Simulation summary

formula & space group & system & method & remark & result \\
\hline
reaction MoCp2Cl2* + O* → Mo(cyclo[CCHCHCHCH])CpCl2* + OH* on Mo(110) & - & - & harmonic transition-state theory on RPBE//rev-vdW-DF2 & the path may rise further; the barrier may be far too high, as the path may not begin at the reactant's lowest pose; only an estimate, as no saddle converged; further bonds break past the saddle & log10(k$_{f}$/s⁻¹) at 200 °C, per site at unit coverages 7.1; log10(k$_{f}$/s⁻¹) at 300 °C, per site at unit coverages 8.0; log10(k$_{f}$/s⁻¹) at 400 °C, per site at unit coverages 8.7; lg(k$_{rev}$/s⁻¹) at 300 °C, site-normalised, unit coverages -9.1 \\
half-Heusler MgPtSb & - & - & HSE06 & not checked against measurements & ρ₀λ figure of merit in the constant-mean-free-path approximation 11.4 ×10⁻¹⁶ Ω m² \\
Hf(OiPr)4 adsorbed on hydroxylated monoclinic HfO2(-111), with 2.3 terminal OH and 2.3 bridging OH per nm² & - & not dissociated, surface concentration 0.57E14 cm-2 & r²SCAN+rVV10 & not checked against measurements; counts from the monomer, though the vapour can be largely dimers & electronic adsorption energy ΔE$_{ads}$, exothermic negative -4.26 eV \\
quartz (silicon(IV) oxide) & P3$_{2}$21 & $\mathrm{S_{O}}$–$\mathrm{C_{O}}$ complex, charge 0, atom: Si with 3 O at 1.60 to 1.62 Å and 1 S at 2.23 Å, 2.2 Å from the defect & r²SCAN ΔSCF & such values missed their lab check; the frozen core may make Si's shifts 10 to 20% too large; less sure, as charge may have moved towards the hole & Si 2p core-level shift (CLS) referenced to the ideal bulk crystal -0.41 eV; final-state contribution to the Si 2p core-level shift relative to the perfect crystal -0.83 eV \\
pristine GaN(10-10) & - & O atom (in ClMoO2; bonded to Mo) of the adsorbed product of the step MoO2Cl2 → MoO2Cl* + Cl*, surface coverage 1.01 nm⁻² & r²SCAN ΔSCF on r²SCAN+rVV10 geometries & not checked against measurements; the product may have lower forms; less sure, as electrons probably drifted into a level that the hole pulls down & O 1s core-electron binding energy shift (ΔCEBE) relative to O bound to Mo in an isolated MoO$_{2}$Cl$_{2}$ molecule -2.35 eV; final-state relaxation contribution to the O 1s chemical shift from oxygen bonded to molybdenum in the free MoO$_{2}$Cl$_{2}$ molecule -2.07 eV \\
gaseous Si(NC4H8) & - & name: (pyrrolidino)silicon & B2GP-PLYP-D3(BJ)//ωB97X-D3(BJ) & not checked against measurements & ionization energy without geometry relaxation 6.30 eV; adiabatic ionization energy (AIE) 6.19 eV \\
Si-N bond breaking by H$_{3}$PO$_{4}$(aq) in SiCN modeled as a Si(NH$_{2}$)$_{3}$-N(CH$_{3}$)SiH$_{3}$ cluster & - & 3 added explicit waters, c(etchant) = 1 mol/L, along the associative path & PBE0-D3(BJ)/SMD//B3LYP-D4 & this method missed its lab check; probably overstates the barrier, as another protonated group would leave first; ωB97M-V's Si-N barriers are far below those from measured etch rates & largest free energy barrier at 25 °C measured from the reactants or any preceding minimum 42.4 kJ/mol; log₁₀(k$_{TST}$/s⁻¹) per bond (25 °C, [etchant] = 1 M) 5.4 \\
diamond cubic Si & Fd-3m & interstitial Nb, net spin 1 μB at charge 0 and 0 μB at charge -1 & HSE06 & such values missed their lab check & photoluminescence linewidth at 0 K for recombination of a valence-band hole with the defect in charge state -1 0.11 eV \\
the gas-phase dissociative ionization e⁻ + SiH2Br2 → SiHBr2 + H⁺ + 2 e⁻ & - & - & ωB97M-V//ωB97X-D3(BJ) & not checked against measurements & thermochemical threshold E$_{th}$(0 K) 17.27 eV \\
amorphous Si$_{3}$N$_{4}$ with areal densities of 4.3 × 10¹⁴ NH$_{2}$/cm² and 4.3 × 10¹⁴ NH/cm² & - & Br atom (bonded to Hf; one of 4 alike) of intact adsorbed HfBr4, surface coverage 0.86 nm⁻² & r²SCAN on r²SCAN+rVV10 geometries & one small patch, and a learned potential made the glass; the surface is metastable, as it has a lower form; at best metastable, as a reacted form is lower & atoms-in-molecules (AIM) charge on Br in the ground state -0.63 e; Br Bader charge (core-hole state, incl. hole charge) 0.05 e; core-hole-induced increase in the adsorbate's Bader electron count (overestimates CT) 0.16; max–min spread in initial-state Br 3d5/2 chemical shifts among like atoms 0.13 eV \\
PdSb2 & Pa-3 & r2SCAN structure & r²SCAN with spin–orbit coupling + Boltzmann transport with a constant mean free path & the same calculation in r2SCAN missed its lab check & weak-field ordinary Hall coefficient at 295 K 10.3 ×10⁻¹⁰ m³/C \\
H adatom on free-standing monolayer SnS (puckered) & - & - & rev-vdW-DF2 & not checked against measurements & neutral defect formation energy referenced to H$_{2}$ gas 1.28 eV \\